Computed values

Compound	Space group	Case	Functional	Result
GaNi8Pt2 (001) surface	C2/m	d_slab = 10.9 Å	r²SCAN	DOS within ~0.2 eV of EF 0.923 states/eV per atom; spin polarization ratio near the Fermi energy -62.24 %; maximum local spin moment 0.882 μ_B
IPdTe (001) surface	P42/mmc	d_slab = 5.6 Å	LDA	DOS within ~0.2 eV of EF 0.685 states/eV per atom
AgInNi2 (10-10) surface	P-3m1	d_slab = 10.2 Å	r²SCAN	DOS within ~0.2 eV of EF 0.641 states/eV per atom
MoPd2 (100) surface	Cmcm	d_slab = 8.2 Å	SOGGA	DOS within ~0.2 eV of EF 1.319 states/eV per atom
Al5Co6Ti (010) surface	Cmmm	d_slab = 6.0 Å	HSE12	DOS within ~0.2 eV of EF 0.276 states/eV per atom
TaW6	-	(10-10) film, about 10 Å thick ({541} on the underlying cubic axes)	optB88-vdW	DOS within ~0.2 eV of EF 0.707 states/eV per atom
AgCa3Mg2 (110) surface	P4/mmm	d_slab = 5.2 Å	LDA	DOS within ~0.2 eV of EF 0.690 states/eV per atom
BPt	I4/mmm	-	LDA	DOS within ~0.2 eV of EF 0.096 states/eV per atom